Computed values

LDA run on perovskite SrHfO3 with 1 Mg for Hf and 2 Ta for Hf in 8 formula units, lowest arrangement found, stress-free, space group P-1, pseudocubic axes a ≤ b ≤ c, single domain at 0 K and fixed strain (remark: not checked against measurements) finished: large-signal permittivity along a over ±1 MV/cm = 31.7, electric-field-induced polarisation in the a direction at 1 MV/cm = 2.72 μC/cm2, a-axis stored energy density U at 1 MV/cm = 1.36 J/cm³
HSE06 run on monoclinic ZrO2 [P21/c], nearest-neighbor O_{i}–O_{i} pair, charge +1, spin 1/2, about C1 symmetry, nucleus: Zr with 8 O at 2.05 to 2.83 Å, 2.83 Å from the atom with the most spin (remark: the isotropic part is numerically unsure by about 3 MHz; the isotropic part lacks core polarization) finished: ⁹¹Zr principal hyperfine coupling constant of smallest magnitude = -1.85 MHz, zirconium-91 principal hyperfine coupling (intermediate in magnitude) = -2.76 MHz, ⁹¹Zr principal hyperfine coupling constant of largest magnitude = -9.57 MHz
HSE06 run on diamond-cubic Ge [Fd-3m], Se on Ge's site next to a vacancy of Ge, in the lowest form on its migration path (remark: the same calculation in r2SCAN missed its lab check) finished: relaxation volume in charge state -2 with the Fermi level at the valence band maximum = -11.5 Å3, trace of the relaxation volume tensor for q = -2, EF at the CBM = -27.7 Å3
PBEsol on HSE06 geometries run on diamond cubic Si, nearest-neighbor Va_{Si}–Zn_{Si} pair, charge -2, spin 1, about C3v symmetry, nucleus: Si with 4 Si at 2.36 to 2.37 Å, 3.99 Å from the atom with the most spin, mean of 3 alike (remark: the isotropic part lacks core polarization) finished: isotropic hyperfine constant a(²⁹Si) = -9.03 MHz, b(²⁹Si) (A∥ = a + 2b) = -1.27 MHz